Calculated properties

HISS+SOC gives the (101̄0) facet of hexagonal Na₃Ba₃As₂Bi [P6̄2m, No. 189] (21.2 Å slab) a VBM depth below vacuum of 2.18 eV.

HSE06 gives the (101̄0) facet of trigonal HgPo [P3₁21, No. 152] (5.3 Å slab) a VBM depth below vacuum of 4.78 eV.

HSE06 gives the (112̄0) facet of rhombohedral Ga₃AlAs₃Sb [R3m, No. 160] (4.1 Å slab) a VBM depth below vacuum of 5.65 eV.

PBEsol gives the (11-20) surface of SrAuP [P-6m2] (4.3 Å film) a VBM depth below vacuum of 3.10 eV.

TASK predicts that the (110) facet of orthorhombic SnSiGe₂ [Imm2, No. 44] (H-passivated thin film, t = 7.8 Å) has a VBM depth below vacuum of 4.94 eV.

r2SCAN predicts that the (001) surface of α-cristobalite SiO2 [P41212] (8.8 Å film) has a VBM depth below vacuum of 8.34 eV. Experimentally, SiO2 (amorphous) has an ionisation energy of 9.4 eV.

r2SCAN+SOC predicts that the (100) facet of orthorhombic Ga₅NAs₄ [Imm2, No. 44] (3.8 Å slab) has a VBM depth below vacuum of 5.75 eV.

HSE06 predicts that the (101̄0) facet of trigonal CdGa₂HfO₆ [P3̄m1, No. 164] (5.9 Å slab) has a VBM depth below vacuum of 6.71 eV.

r2SCAN+D4 gives the (001) facet of orthorhombic YbBr₂ [Pnnm, No. 58] (10.6 Å slab) (remark: 4f levels left out) a VBM depth below vacuum of 6.76 eV.

SOGGA predicts that the (001) facet of monoclinic HgPb₂Br₄ [C2/m, No. 12] (21.7 Å slab) has a VBM depth below vacuum of 6.40 eV.

PBEsol gives the (100) facet of tetragonal Ca₄BiTe₂I [I4/mmm, No. 139] (15.8 Å slab) a VBM depth below vacuum of 4.03 eV.

r2SCAN predicts that the (101̄1) facet of trigonal EuCd₂Sb₂ [P3̄m1, No. 164] (10.7 Å slab) has a VBM depth below vacuum of 3.51 eV.

HSE06 gives the (100) surface of Rb2CuAuCl2Br4 [I4/mmm] (7.4 Å film) a VBM depth below vacuum of 6.66 eV.

HSE06 gives the (100) surface of Ga5P3As2 [Imm2] (7.8 Å film) a VBM depth below vacuum of 5.66 eV.

GAM gives the (11-20) surface of RbScTe2 [P63/mmc] (4.3 Å film) a VBM depth below vacuum of 4.63 eV.

r2SCAN+D3(BJ) gives a sheet of CdCl2-type CdBr2 [R-3m] (5 layers) a VBM depth below vacuum of 7.56 eV.

HSE12s gives a sheet of HfZr2S6 a VBM depth below vacuum of 7.21 eV.

r2SCAN+D4 predicts that the (110) surface of Cs2Ga2As2O [C2/m] (3.8 Å film) has a VBM depth below vacuum of 3.20 eV.

PBEsol predicts that a neutral Br-site vacancy (VBr) in a sheet of ScOBr (24 atoms/cell) (remark: doubtful) has a VBM depth below vacuum of 4.11 eV.

optB88-vdW gives the (010) facet of orthorhombic SrS₃ [Aea2, No. 41] (12.1 Å slab) a VBM depth below vacuum of 5.08 eV.

PBEsol gives the (010) facet of monoclinic PbCdOCl₂ [P2₁/c, No. 14] (12.0 Å slab) a VBM depth below vacuum of 6.94 eV.

r2SCAN predicts that the (001) facet of monoclinic Pb₂HgS₃ [C2/m, No. 12] (12.0 Å slab) has a VBM depth below vacuum of 4.65 eV.

HISS gives the (001) facet of clinopyroxene NaScGe₂O₆ (10.7 Å slab) a VBM depth below vacuum of 7.56 eV.

vdW-DF2 predicts that a Hg substitutional on Cd (HgCd) in a sheet of CdI₂ (1 out of 12) has a VBM depth below vacuum of 6.59 eV.